First-principles data

1. La$_4$PNTe$_2$ [P2/m]: r2SCAN+rVV10 field gradient Vzz (P) 0.63 ×10²¹ V/m², field gradient's asymmetry (P) 0.22, field gradient Vzz (N) -0.66 ×10²¹ V/m², field gradient's asymmetry (N) 0.10, quadrupole coupling size (N) 0.325 MHz, highest NQR line (N) 0.252 MHz